Simulation summary

bare ruthenium(0001), pentakis(dimethylamido)tantalum adsorbed on a full inhibitor layer of butanethiol (bound by BuSH → C4H9S* + ½ H2; 5.7 per nm²), less one molecule per cell,, 1.57 nm² surface unit cell | r2SCAN+rVV10 (remark: not checked against measurements) | molecular adsorption energy (negative if bound): -0.69 eV
methylated amorphous SiO2 with 2.8 × 10¹⁴ Si-CH3/cm² and 1.4 × 10¹⁴ OH/cm² (SiOCH model), bis(cyclopentadienyl)ruthenium adsorbed on a full inhibitor layer of acetic acid (bound by AcOH + OH* → C2H3O2* + H2O; 0.7 per nm²), 1.45 nm² surface unit cell | ωB97M-V//r2SCAN+rVV10 (remark: not checked against measurements; one patch of a glass that a learned potential made; the slab may have a lower form) | molecular adsorption energy (negative if bound): -0.63 eV
bare tungsten(110), 1-octanethiol adsorbed, 1.48 nm² surface unit cell | r2SCAN+rVV10 | molecular adsorption energy (negative if bound): -2.61 eV
a-Si3N4 surface bearing 4.3 NH2 groups and 4.3 NH groups per nm², tricarbonyl(trimethylenemethane)ruthenium adsorbed on a full inhibitor layer of acetic acid (bound by AcOH + NH2* → C2H3O2* + NH3; 4.3 per nm²), 1.16 nm² surface unit cell | rev-vdW-DF2//r2SCAN+rVV10 (remark: not checked against measurements; one patch of a glass that a learned potential made; the slab has a lower form) | molecular adsorption energy (negative if bound): -0.56 eV
(0001) surface of wurtzite CoO bearing 5.7 bridging OH groups per square nanometre, representing cobalt native oxide, HfCl4 adsorbed on a full inhibitor layer of aniline (bound by aniline + OH* → C6H6N* + H2O; 3.6 per nm²), less one molecule per cell,, 1.40 nm² surface unit cell | HSE06-D3(BJ)//r2SCAN+rVV10 (remark: not checked against measurements; includes a rearrangement of the surface) | molecular adsorption energy (negative if bound): -2.94 eV
a-Al2O3 with a surface OH coverage of 7.2 per nm², isopropoxodimethylaluminium adsorbed on a full inhibitor layer of bis(dimethylamino)dimethylsilane (bound by SiMe2(NMe2)2 + H* → SiC4H12N* + C2H7N; 1.8 per nm²), 1.11 nm² surface unit cell | HSE06-D3(BJ)//r2SCAN+rVV10 (remark: not checked against measurements; one patch of a glass that a learned potential made; the slab has a lower form) | molecular adsorption energy (negative if bound): -1.92 eV
bare copper(111), RuO4 adsorbed on a full inhibitor layer of HCOOH (bound by HCOOH → CHO2* + ½ H2; 6.7 per nm²), 1.48 nm² surface unit cell | r2SCAN+rVV10 (remark: not checked against measurements; the inhibitors move aside, over an unknown barrier) | molecular adsorption energy (negative if bound): -1.59 eV
bare Mo(110), methanesulfonic acid adsorbed, 1.12 nm² cell | r2SCAN+rVV10 (remark: a lower, reacted state exists) | molecular adsorption energy (negative if bound): -1.19 eV
bare cobalt(0001), MoCl5 adsorbed, 0.84 nm² surface unit cell | r2SCAN+rVV10 (remark: the adsorbed molecule has a nearly broken bond) | molecular adsorption energy (negative if bound): -4.72 eV
hydroxylated m-ZrO2(-111) surface (4.5 bridging OH/nm²), tetrakis(dimethylamido)zirconium adsorbed on a full inhibitor layer of (dimethylamino)trimethylsilane (bound by SiMe3(NMe2) + H* → SiC3H9* + C2H7N; 3.0 per nm²), less one molecule per cell,, 1.33 nm² surface unit cell | ωB97M-V//r2SCAN+rVV10 (remark: not checked against measurements; includes a rearrangement of the surface) | molecular adsorption energy (negative if bound): -1.48 eV
a-HfO2 with a surface OH coverage of 6.7 per nm², HfCl4 adsorbed on a full inhibitor layer of CF3COOH (bound by CF3COOH + OH* → C2O2F3* + H2O; 4.2 per nm²), less one molecule per cell,, 1.19 nm² surface unit cell | ωB97M-V//r2SCAN+rVV10 (remark: not checked against measurements; one patch of a glass that a learned potential made) | molecular adsorption energy (negative if bound): -0.88 eV
amorphous WO3 with 4.1 OH per nm² (a model of tungsten's native oxide), MoF6 adsorbed, 1.46 nm² cell | HSE06-D3(BJ)//r2SCAN+rVV10 (remark: not checked against measurements; one patch of a glass that a learned potential made) | molecular adsorption energy (negative if bound): -0.45 eV
clean TiN (100) facet, bis(cyclopentadienyl)dihydridomolybdenum adsorbed on a full inhibitor layer of acetylacetone (enol) (bound by Hacac → C5H7O2* + ½ H2; 3.4 per nm²), less one molecule per cell,, 1.78 nm² surface unit cell | r2SCAN+rVV10 (remark: not checked against measurements) | molecular adsorption energy (negative if bound): -0.53 eV
amorphous MoO3 with 4.1 OH per nm² (a model of molybdenum's native oxide), acetylacetone (enol) adsorbed, 1.46 nm² cell | HSE06-D3(BJ)//r2SCAN+rVV10 (remark: not checked against measurements; a structure isn't fully relaxed; one patch of a glass that a learned potential made) | molecular adsorption energy (negative if bound): -0.68 eV
pristine C54-TiSi2(001), bis(acetylacetonato)dioxomolybdenum adsorbed, 1.57 nm² surface unit cell | optB88-vdW//r2SCAN+rVV10 (remark: not checked against measurements; includes a rearrangement of the surface; the slab has a lower form) | molecular adsorption energy (negative if bound): -4.32 eV
AlN(0001) with 0.75 ML NH2 and 0.25 ML NH3 on the surface Al atoms, after the reaction N-H* + MoF6 → N-MoF5* + HF, H2 adsorbed, 1.00 nm² surface unit cell | rev-vdW-DF2//r2SCAN+rVV10 (remark: not checked against measurements; the polar slab has an unscreened field; the precursor's own reaction is doubtful; the reference surface relaxed to a lower form) | molecular adsorption energy (negative if bound): -0.09 eV
a-TiO2 with a surface OH coverage of 4.1 per nm², HfCl4 adsorbed on a full inhibitor layer of trimethoxy(propyl)silane (bound by Si(nPr)(OMe)3 + H* → SiC5H13O2* + CH4O; 2.0 per nm²), less one molecule per cell,, 1.46 nm² surface unit cell | rev-vdW-DF2//r2SCAN+rVV10 (remark: not checked against measurements; one patch of a glass that a learned potential made) | molecular adsorption energy (negative if bound): -1.50 eV
Si(100)-(2×1) with two Cl per dimer, one on each dimer atom, SiH4 adsorbed, 1.18 nm² surface unit cell | r2SCAN+rVV10 (remark: not checked against measurements) | molecular adsorption energy (negative if bound): -0.13 eV
clean CoSi2(111) terminated by a Si-Co-Si trilayer, (dimethylamino)trimethylsilane adsorbed, 1.10 nm² surface unit cell | optB88-vdW//r2SCAN+rVV10 (remark: not checked against measurements) | molecular adsorption energy (negative if bound): -0.97 eV